| Formula | Space group | System | Functional | Remark | Result |
|---|---|---|---|---|---|
| adsorbed Ti monomer on clean θ-TaN(0001) (Ta-terminated) | - | - | transition-state theory on r²SCAN+rVV10 with rev-vdW-DF2's prefactor | this method missed its lab check on barriers; the program warned about an electronic state; the slab's magnetism may be an artefact | rate per path of hopping in the easiest direction (25 °C) 1e+09 s⁻¹; rate per path of hopping in the easiest direction (100 °C) 4.9e+09 s⁻¹; rate per path of hopping in the easiest direction (250 °C) 3e+10 s⁻¹; rate per path of hopping in the easiest direction (400 °C) 8e+10 s⁻¹ |
| polar o-ZrO₂ co-doped on the cation sublattice with In (3.12%) and Nb (3.12%) | - | stress-free, one quasi-random Zr30InNbO64 cell, uniform polarization reversal with the polar and spacer layers swapping roles | DFT (PBEsol) | the same calculation in r2SCAN+rVV10 missed its lab check; another path to the same state is lower; real films switch at far lower fields | intrinsic coercive field from the path's steepest slope (forward) 14.6 MV/cm; intrinsic coercive field from the path's steepest slope (backward) 14.3 MV/cm |
| amorphous In-Ga-Zn oxide (In:Ga:Zn = 1:3:2) | - | O atom (bonded to 1 Ga and 3 Zn; 3.20 Å from the defect) at an O vacancy (charge 0; the missing O was bonded to 1 In, 1 Ga and 2 Zn; nearest metals Ga at 1.5 Å, Zn at 1.5 Å, Zn at 2.3 Å, In at 2.7 Å and Ga at 3.4 Å) | HSE06 on r²SCAN geometries | such values missed their lab check; a learned potential made the glass | quadrupole coupling C_Q of ¹⁷O 2.69 MHz |
| gaseous HfF4(NCMe) | - | NCMe: acetonitrile | PBE0-D3(BJ) | - | dipole moment 8.92 D; HOMO energy -10.72 eV; computed HOMO-LUMO gap 9.78 eV; zero-point energy 144.1 kJ/mol; standard entropy at 298 K 441 J/(mol K); harmonic wavenumber of the strongest infrared band 627 cm-1 |
| CHCHCHC* → CHCHC* + CH* step on ruthenium/silicon-terminated CsCl-type RuSi(110) | - | - | RPBE//rev-vdW-DF2 | - | activation barrier from the adsorbed reactant 1.57 eV |
| TiAl3-type TaNi₃ | - | r2SCAN structure | LAK | - | ballistic conductance per area (across the (001) plane) 0.545 ×10¹⁵ S/m²; ballistic conductance per area (across the (100) plane) 0.519 ×10¹⁵ S/m²; ballistic conductance per area (across the (110) plane) 0.565 ×10¹⁵ S/m²; ballistic conductance per area (across the (101) plane) 0.531 ×10¹⁵ S/m²; ballistic conductance per area (across the (111) plane) 0.568 ×10¹⁵ S/m² |
| diamond cubic Si | Fd3̄m | complex of a substitutional Ga impurity and interstitial Fe, charge +1, spin 2, about Cs symmetry, nucleus: Si with 4 Si at 2.36 to 2.40 Å and 1 Fe at 2.89 Å, 2.89 Å from the atom with the most spin, mean of 2 alike | PBEsol on HSE06 geometries | - | net spin on the atom (in its Voronoi cell) 0.012 electrons |
| α-cristobalite SiO2(101) with 4.9 single silanols per nm² | - | reaction O-H* + SiMe3(NC4H8) → O-SiMe2(NC4H8)* + CH4 (first ligand exchange), 1.63 nm² cell | HSE06-D3(BJ)//r²SCAN+rVV10 | r2SCAN+rVV10 missed its lab check on barriers | activation barrier (from the adsorbed state) 1.98 eV; transition-state energy (relative to the separated reactants) 0.91 eV; reverse barrier (from the adsorbed products) 2.97 eV |